Calculated properties

compound & symmetry & case & experiment & functional & result \\
\hline
Rh3Pb2Sn & P6/mmm & - & - & r²SCAN & crystallographic density D$_{x}$ 11.38 g cm⁻³; energy relative to competing phases 62 meV atom⁻¹; cohesion energy 4.41 eV/atom; electronic DOS g(E$_{F}$) 0.31 per eV per atom \\
alpha-hafnium nitride iodide & - & - & - & HSE & computed minimum direct energy gap 2.63 eV \\
rhombohedral F$_{2}$NaRb & R-3m & - & - & the Bethe-Salpeter equation (on r2SCAN's bands) & lowest singlet exciton binding energy from the Bethe–Salpeter equation 1.471 eV; first bright exciton energy above S$_{1}$ 0.000 meV; splitting between the lowest singlet and the first non-dark singlet 0.000 meV; total oscillator strength density of the lowest-lying bright exciton 2.66 per nm³; polarization-maximized oscillator strength of the lowest bright excitonic transition 8.0 per nm³; energy of the lowest singlet exciton relative to the lowest triplet 175.5 meV \\
orthorhombic LiN$_{3}$NbZr & Imm2 & - & - & GGA-PBEsol & average volume per atom 10.6 Å3/atom \\
orthorhombic As$_{2}$Cs$_{2}$Sn & Ibam & - & - & r2SCAN+rVV10 & computed band-gap energy 1.31 eV \\
tetragonal BeNa$_{2}$O$_{4}$Si & I-4 & - & - & HSE & static k value 7.7 \\
tetragonal CsCuMgS$_{2}$ & I-4m2 & - & - & r2SCAN+rVV10 & static k value 8.5 \\
monoclinic HgO$_{6}$Sr$_{2}$Te & P2$_{1}$/c & - & - & a learned potential, which relaxed it where DFT didn't & equilibrium volume predicted by a machine-learned interatomic potential 14.03 Å3/atom; MLFF formation energy at the MLFF-optimized geometry -2.035 eV/atom; distance to the convex hull for the structure optimised solely with a machine-learnt potential 1 meV atom⁻¹ \\
KNaAl2O(BO3)2 & C2 & - & - & r²SCAN & optical permittivity ε$_{opt}$ 2.33; frequency of the lowest-lying optical mode 50 cm-1; highest phonon frequency at Γ with the non-analytical term correction 1414 cm-1; dielectric factor 1/ε∞ − 1/ε0 in the Fröhlich coupling 0.281 \\
orthorhombic BBe$_{2}$CuS$_{4}$ & Pmn2$_{1}$ & temperature: 300, bands: hse06, carriers: holes, doping: 19 & - & perturbation theory (r2SCAN) & high-frequency dielectric constant used as input to AMSET 6.1 \\
tetragonal zirconium monosulfide & P4/nmm & - & - & r²SCAN & heat of formation -1.66 eV/atom \\
AgCrGeS4 & Pm & - & - & r²SCAN & electron DOS mass 0.73 m0; smallest principal value of the conduction-band effective mass tensor 0.67 m0; heaviest principal electron mass 0.90 m0; vertical energy gap from the conduction band edge to the next band up 1.21 eV; hole density-of-states effective mass 2.22 m0; smallest principal effective mass of holes 0.47 m0 \\
ZrOSe & R-3m & - & - & DD-r2SCANH with spin-orbit coupling & E$_{g}$^dir − E$_{g}$ (DD-r2SCANH) 0.25 eV \\
PbSb2O6-type CaSb2O6 & P-31m & - & band gap = 3.6 eV (layered structure) & HSE & computed band-gap energy 4.75 eV \\
tetragonal MgO$_{2}$Zn & P4/mmm & - & Mg0.5Zn0.5O (alloy): band gap = 4.5 eV (film) & r²SCAN & computed band-gap energy 2.34 eV \\
orthorhombic NbO$_{4}$Rh & Cmm2 & - & - & vdW-DF-cx & average volume per atom 11.1 Å3/atom \\
rhombohedral CI$_{2}$Y$_{2}$ & R-3m & - & - & r²SCAN & optical permittivity ε$_{opt}$ 7.73 \\
monoclinic CaNb$_{2}$O$_{8}$Th & C2 & - & - & DD-r2SCANH with spin-orbit coupling & E$_{g}$^dir − E$_{g}$ (DD-r2SCANH) 0.24 eV \\
cubic AgORb$_{3}$ & Pm-3m & - & - & r²SCAN & heat of formation -0.58 eV/atom \\
orthorhombic CaKP & Pnma & - & - & r2SCAN+rVV10 & crystallographic density D$_{x}$ 2.18 g cm⁻³; cohesion energy 3.20 eV/atom \\
cubic H$_{3}$LiPd & Pm-3m & - & - & GGA-PBEsol & average volume per atom 8.3 Å3/atom \\
monoclinic K$_{2}$S$_{4}$Se & C2/m & - & - & r2SCAN+rVV10 & heat of formation -0.71 eV/atom \\
orthorhombic CsF$_{6}$Pb$_{2}$Rb & Pmc2$_{1}$ & - & - & HSE & computed minimum direct energy gap 4.83 eV \\
tetragonal Be$_{3}$Ni$_{2}$Pd & P4/mmm & - & - & phonons alone in r2SCAN, at 300 K & electron λ$_{mfp}$ (300 K, r2SCAN) 19.2 nm \\